TiNb2Mn3 (P4/mmm) was studied in PET-OMat-S (machine-learned potential), where its formation energy from the elements equals -0.21 eV/atom.
RbSnCl3 (P21/m) was studied in DFT-PBEsol, where its formation energy from the elements equals -1.46 eV/atom.
LaYBi (P4/nmm) was studied in BEEF-vdW (remark: doubtful: it includes the strain energy of another functional's geometry), where its formation energy from the elements equals -0.67 eV/atom.
Within DFT-r2SCAN, ScZrRuIn (P4mm) is found to have a formation energy from the elements of -0.61 eV/atom.
TaWSi (P-62m) was studied in PET-OMat-S (machine-learned potential), where its formation energy from the elements equals -0.40 eV/atom.
Within DFT-HSE06, Mg8Ga (I4/mmm) (remark: doubtful: it includes the strain energy of another functional's geometry) is found to have a formation energy from the elements of -0.02 eV/atom.
Within DFT-PBEsol, Zr2Ni2In (Cmmm) is found to have a formation energy from the elements of -0.52 eV/atom.
Mn3Rh (Pm-3m) was studied in DFT-PBEsol, where its formation energy from the elements equals 0.00 eV/atom.
Within PET-OMat-S (machine-learned potential), TiMn3Co4 (Im-3m) is found to have a formation energy from the elements of -0.21 eV/atom.
Within MACE-MPA-0 (machine-learned potential), Ti4Nb3C3N4 (I4mm) is found to have a formation energy from the elements of -1.19 eV/atom.
Hf2Pd2Au (Cmcm) was studied in DFT-HSE06 (remark: doubtful: it includes the strain energy of another functional's geometry), where its formation energy from the elements equals -0.81 eV/atom.
majindeite (Mg2Mo3O8) was studied in optB86b-vdW (remark: doubtful: it includes the strain energy of another functional's geometry), where its formation energy from the elements equals -2.41 eV/atom.
Within DFT (LDA), SbSe2 (R-3m) (remark: doubtful: it relaxed to a cell whose proportions differ from the given one's by over 8%) is found to have a formation energy from the elements of -0.13 eV/atom.
Within SevenNet-0+D3(BJ) (machine-learned potential), Bi2Sb4SeTe8 (C2/m) is found to have a formation energy from the elements of -0.21 eV/atom.
MgCd3TeSe3 (R3m) was studied in DFT-r2SCAN, where its formation energy from the elements equals -0.86 eV/atom.
Ba2LiAg3In3Ge (P-4m2) was studied in DFT-PBEsol, where its formation energy from the elements equals -0.29 eV/atom.
Sr4Mg4GaSn3 (Pm) was studied in DFT-PBEsol, where its formation energy from the elements equals -0.54 eV/atom.
CaPd4P2 (P42/mnm) was studied in MACE-MPA-0 (machine-learned potential), where its formation energy from the elements equals -0.74 eV/atom.
Within N12, Y2ScAu2 (P4/mbm) (remark: doubtful: it includes the strain energy of another functional's geometry) is found to have a formation energy from the elements of -0.56 eV/atom.
Rh2Pt (P-3m1) was studied in DFT-r2SCAN, where its formation energy from the elements equals -0.01 eV/atom.
Cd2HgTe3 (Imm2) was studied in r²SCAN+D3(BJ)-ATM, where its formation energy from the elements equals -0.41 eV/atom.
La3RhIn3Sn2 (P-62m) was studied in DFT-r2SCAN, where its formation energy from the elements equals -0.82 eV/atom.
Within r²SCAN+rVV10, Ti2VC3 (I4/mmm) is found to have a formation energy from the elements of -0.90 eV/atom.
Within rVV10, a freestanding sheet of Hf2TaS5Te (Cm) (1 layer) is found to have a formation energy from the elements of -1.24 eV/atom.
PtAlIn3Ga (I212121) was studied in MACE-MPA-0 (machine-learned potential), where its formation energy from the elements equals -0.26 eV/atom.
BaGa2Si2 (Cmcm) was studied in DFT-PBEsol, where its formation energy from the elements equals -0.37 eV/atom.
Within r²SCAN+D3(BJ), a freestanding sheet of In2Ga6Se7S (Cm) (1 layer) is found to have a formation energy from the elements of -0.63 eV/atom.
Within MS-B86bl, HfIn2 (I41/amd) (remark: doubtful: it includes the strain energy of another functional's geometry) is found to have a formation energy from the elements of -0.20 eV/atom.
Within DFT-HSE06, Pt4Ag2Se5S (Cm) is found to have a formation energy from the elements of -0.44 eV/atom.
Within BEEF-vdW, V3Pd6CuAg2 (Cmmm) is found to have a formation energy from the elements of -0.14 eV/atom.
ZrMoO4 (I41/amd) was studied in DFT-r2SCAN, where its formation energy from the elements equals -2.80 eV/atom.
Within PET-MAD-S 1.6 (machine-learned potential), YPdCd (P-62m) is found to have a formation energy from the elements of -0.75 eV/atom.